First-principles data

DFT-r2SCAN predicts that NaSrRu₈O₁₆ in P4/m has a largest atomic moment of 0.25 μB, a magnetisation of 0.11 T, a size of the spin polarisation at Fermi level of 46 % and a lead of parallel spins over the best other order of 7 meV per magnetic atom.